DFT results

formula; case; functional; remark; zero-point energy correction to the pre-reaction complex energy (relative to the free gas and the empty glass) [eV]
amorphous SnO2; reaction Sn-O + H2O → Sn-OH + H-O of one molecule with one Sn-O bond, at one 1.97 Å bond picked for a low product, with the attacked Sn bonded to 5 O, and the leaving O to 2 Sn at an angle of 142° to the bond; r²SCAN+rVV10; "a learned potential made the glass; other bonds change too"; 0.11
ZnSnO3 glass; reaction Sn-O + HF → Sn-F + H-O of one molecule with one Sn-O bond, for one 2.05 Å Sn–O bond chosen for its low-energy transition state, attacked Sn coordinated by 6 O, leaving O by 3 Sn, Sn–O–Sn angles 109° and 144° to that bond; r²SCAN+rVV10; "a learned potential made the glass; the energy may include a settling of the glass"; 0.07
Zn2SiO4 glass; reaction Zn-O + H2 → Zn-H + H-O of one molecule with one Zn-O bond, one 2.01 Å Zn–O bond selected for low product energy, attacked Zn with 5 O neighbours, leaving O with 1 Si and 2 Zn neighbours at 95° and 140° to the bond; r²SCAN+rVV10; a learned potential made the glass; 0.11